Computed values

According to DFT-PBEsol, tetragonal Al9NiRu2Cu4 (P4mm) has a formation enthalpy of -0.35 eV per atom. According to DFT (LDA), AlGaSe2 (Cm) (remark: doubtful: it includes the strain energy of another functional's geometry) has a formation enthalpy of -0.62 eV per atom. At the DFT (LDA) level, monoclinic TlLiBr2Cl2 (Cm) (remark: doubtful: it includes the strain energy of another functional's geometry) shows a formation enthalpy of -1.19 eV per atom. According to DFT (LDA), rhombohedral SnTiHfS6 (R-3) (R-3 chemical order, 100% hetero-pairs) (remark: doubtful: it includes the strain energy of another functional's geometry) has a formation enthalpy of -1.24 eV per atom.